First-principles data

DFT-PBE predicts that a neutral Mo-on-Hf antisite in HfZrMo4 (space group F-43m) (24-atom cell) has a density of electronic states g(E) within roughly 0.4 eV on either side of the Fermi level of 0.690 states/eV per atom. DFT-PBEsol gives hcp Mg (space group P63/mmc) (remark: doubtful) a density of electronic states g(E) within roughly 0.4 eV on either side of the Fermi level of 0.372 states/eV per atom. rev-vdW-DF2 predicts that Te-site P (site 5 of 5) in In₃GaGeTe₅ (space group C2, no. 5) (1 in every 15 substituted) has a density of electronic states g(E) within roughly 0.4 eV on either side of the Fermi level of 0.389 states/eV per atom. DFT-r2SCAN predicts that Ge-site Si in MgY₂Ge₂ (space group P4/mbm, no. 127) (25% Si substitution) has a density of electronic states g(E) within roughly 0.4 eV on either side of the Fermi level of 0.262 states/eV per atom. DFT-PBEsol gives Al-site Mg in Ga₂AlN₂As (space group P3m1, no. 156) (1 in every 4 substituted) a density of electronic states g(E) within roughly 0.4 eV on either side of the Fermi level of 0.098 states/eV per atom. DFT-PBEsol predicts that a neutral N interstitial in CuCr2Se4 (space group Fd-3m) (28-atom cell) has a density of electronic states g(E) within roughly 0.4 eV on either side of the Fermi level of 0.289 states/eV per atom, a spin polarisation in the vicinity of the Fermi level of 67.64 %, a net μ_spin per cell of 19.2 Bohr magnetons and a largest atomic spin magnetic moment of 3.061 Bohr magnetons. DFT-PBEsol gives a neutral Hf-on-Ti antisite defect in ordered Hf₀.₅Ti₀.₅N (space group P4/mmm, no. 123) (+2% biaxial strain in the (001) plane, 32-atom supercell) a density of electronic states g(E) within roughly 0.4 eV on either side of the Fermi level of 0.380 states/eV per atom. GFN1-xTB (tight binding) predicts that ordered Ge₀.₈₇₅Si₀.₁₂₅ (space group R3, no. 146) has a density of electronic states g(E) within roughly 0.4 eV on either side of the Fermi level of 0.187 states/eV per atom. PBE+D3(BJ) gives S-site Cl in Janus PtSSe (1 in every 9 substituted) a density of electronic states g(E) within roughly 0.4 eV on either side of the Fermi level of 0.255 states/eV per atom. revPBE predicts that CaMg₉Co₂ (space group P6/mmm, no. 191) has a density of electronic states g(E) within roughly 0.4 eV on either side of the Fermi level of 0.715 states/eV per atom. PBE+D3(BJ) predicts that Ti-site Nb in ordered Hf₀.₅Ti₀.₅SeTe (space group P3m1, no. 156) (1 in every 4 substituted) (remark: doubtful) has a density of electronic states g(E) within roughly 0.4 eV on either side of the Fermi level of 0.394 states/eV per atom. SCAN predicts that parkerite-type Rh₃Bi₂S₂ has a density of electronic states g(E) within roughly 0.4 eV on either side of the Fermi level of 0.347 states/eV per atom. DFT (LDA) gives Au-site Li (next to 8 Cu and 4 Pd) in PdAu₂Cu₅ (space group P4/mmm, no. 123) (1 in every 8 substituted) a density of electronic states g(E) within roughly 0.4 eV on either side of the Fermi level of 0.283 states/eV per atom. DFT (LDA) gives Hf-site Ta in Hf₂WTiO₈ (space group Cmmm, no. 65) (1 in every 4 substituted) (remark: doubtful: the cells may differ in a second way, such as a distortion that only some of them made, so their differences needn't come from the stated change) a density of electronic states g(E) within roughly 0.4 eV on either side of the Fermi level of 0.522 states/eV per atom. r2SCAN+SOC predicts that WTiO₄ (space group Imm2, no. 44) has a density of electronic states g(E) within roughly 0.4 eV on either side of the Fermi level of 0.275 states/eV per atom. DFT-PBEsol gives a neutral W monovacancy (site 2 of 2) in ordered W₀.₇₅Mo₀.₂₅Si₂ (space group P2/m, no. 10) (periodic cell with 24 atoms) a density of electronic states g(E) within roughly 0.4 eV on either side of the Fermi level of 0.111 states/eV per atom. PBE+D3(BJ) predicts that a neutral Se monovacancy (site 4 of 5) in Pt₃TeSe₅ (space group Cm, no. 8) (periodic cell with 27 atoms) (remark: doubtful) has a density of electronic states g(E) within roughly 0.4 eV on either side of the Fermi level of 0.319 states/eV per atom. optB88-vdW predicts that ordered NbMoS₀.₅Se₃.₅ (space group P3m1, no. 156) has a density of electronic states g(E) within roughly 0.4 eV on either side of the Fermi level of 0.392 states/eV per atom. DFT (LDA) predicts that a neutral N monovacancy (next to 3 Nb and 3 V) in V₂NbN₃ (space group P6̄m2, no. 187) (periodic cell with 24 atoms) has a density of electronic states g(E) within roughly 0.4 eV on either side of the Fermi level of 0.396 states/eV per atom. WC predicts that HfZr₂NbO₈ (space group Cmm2, no. 35) (remark: doubtful) has a density of electronic states g(E) within roughly 0.4 eV on either side of the Fermi level of 0.350 states/eV per atom. DFT-r2SCAN gives a neutral N monovacancy (next to 3 Ti and 3 Zr) in HfZrTiN₃ (space group P3m1, no. 156) (periodic cell with 24 atoms) a density of electronic states g(E) within roughly 0.4 eV on either side of the Fermi level of 0.375 states/eV per atom. DFT-PBEsol gives Hg₃SI (space group Pm3̄m, no. 221) (remark: doubtful) a density of electronic states g(E) within roughly 0.4 eV on either side of the Fermi level of 0.344 states/eV per atom. DFT-PBEsol predicts that a neutral Ta monovacancy (3-fold site) in TaN (tantalum mononitride) (space group P6̄2m, no. 189) (periodic cell with 36 atoms) has a density of electronic states g(E) within roughly 0.4 eV on either side of the Fermi level of 0.212 states/eV per atom. SCAN predicts that a neutral Ru monovacancy (site 1 of 4) in Ru₄PdNi₃Si₄ (space group Pm, no. 6) (periodic cell with 24 atoms) has a density of electronic states g(E) within roughly 0.4 eV on either side of the Fermi level of 0.645 states/eV per atom. DFT-r2SCAN predicts that Sc (scandium) (space group Fm3̄m, no. 225) has a density of electronic states g(E) within roughly 0.4 eV on either side of the Fermi level of 1.793 states/eV per atom. DFT-PBEsol predicts that a neutral Ni-on-Se antisite in KNi2Se2 (space group I4/mmm) (25-atom cell) (remark: doubtful: the average over energy may be far from the value at the Fermi level itself, and can even change the other way) has a density of electronic states g(E) within roughly 0.4 eV on either side of the Fermi level of 1.047 states/eV per atom. DFT-PBEsol predicts that a neutral Ta-on-Sn antisite defect in Ta₆SnPb (space group Pm3̄, no. 200) (periodic cell with 32 atoms) (remark: doubtful: the average over energy may be far from the value at the Fermi level itself, and can even change the other way) has a density of electronic states g(E) within roughly 0.4 eV on either side of the Fermi level of 0.851 states/eV per atom. rev-vdW-DF2 predicts that Nb substituting for Ti (next to 3 Se and 3 Te) in Ti2SSe2Te (space group P3m1) (1 in 8) has a density of electronic states g(E) within roughly 0.4 eV on either side of the Fermi level of 0.643 states/eV per atom. r2SCAN+D3(BJ) gives Se-site Sb (site 2 of 3) in SnPt₂Se₆ (space group P3̄m1, no. 164) (4.17% Sb substitution) a density of electronic states g(E) within roughly 0.4 eV on either side of the Fermi level of 0.190 states/eV per atom. DFT-PBEsol predicts that Hf₂Zr₂NbN₅ (space group R3m, no. 160) has a density of electronic states g(E) within roughly 0.4 eV on either side of the Fermi level of 0.332 states/eV per atom. DFT (LDA) predicts that a neutral Mo-on-Te antisite defect (site 1 of 2) in a sheet of MoTe₂ (molybdenum ditelluride) (periodic cell with 36 atoms) has a density of electronic states g(E) within roughly 0.4 eV on either side of the Fermi level of 0.345 states/eV per atom. revPBE predicts that Al₄HfZrC₅ (space group R3m, no. 160) has a density of electronic states g(E) within roughly 0.4 eV on either side of the Fermi level of 0.151 states/eV per atom.